Calculations on the (01-12) surface of Ti3N2 (R-3c) with r²SCAN yield a WF of 3.11 eV.
With r²SCAN, we obtain for Fe4 Pd1 Rh3 (Im-3m, No. 229) a formation enthalpy of -0.17 eV per atom.
With HSE, we obtain for Ba1 F5 Sb1 (Pbcm, No. 57) a calculated E_gap of 6.12 eV.
With r²SCAN+U, we obtain for NaCu3Os4O12 (Im-3) a bulk modulus B_0 of 242 GPa.
With r²SCAN+rVV10, we obtain for Hf1 O6 Ru1 Zn1 (P-421m, No. 113) (remark: the magnetic order is undecided) a magnetic moment per atom of 0.22 μB per atom.
Calculations on Cu2 La2 O5 (Pbam, No. 55) with r²SCAN+U yield a site magnetic moment (max.) of 0.59 Bohr magnetons, a net magnetization of 0.00 T and an E(lowest non-FM order) − E(FM) of -161 meV per magnetic atom.
With r²SCAN+rVV10, we obtain for KSrSb (P4/nmm) a magnetic moment per atom of 0.00 μB per atom.
Calculations on the (118) surface of Mo3Cr (P4/nmm) with r²SCAN yield a WF of 4.03 eV.
Calculations on Cr4CH3 (Pm-3m) (element: C) with r²SCAN, initial state alone yield a site-averaged C 1s BE (initial-state approximation) of 283.79 eV and a largest initial-state C 1s core-level shift between any two sites of 0.00 eV.
With r²SCAN+rVV10, we obtain for Co1 Mg1 Sb6 (C2/m, No. 12) a formation enthalpy of -0.08 eV per atom.
With r²SCAN, we obtain for D03 triiron aluminide a cell volume per atom of 12.1 Å^3/atom.
With r²SCAN, we obtain for WGaSi (C2) a magnetic moment per atom of 0.00 μB per atom.
With r²SCAN, we obtain for Cu3 Hf1 O5 (C2, No. 5) a formation enthalpy of -1.70 eV per atom.
Calculations on Co2NbSi (Cm) with r²SCAN yield a magnetic moment per atom of 0.00 μB per atom.
Calculations on Os1 Rh1 S5 Y1 (P2, No. 3) (no spin) with r²SCAN+rVV10 yield a cell volume per atom of 17.9 Å^3/atom.
With r²SCAN, we obtain for the (10-11) surface of FeRu (P63/mmc) an E_surf of 2.65 J m-2.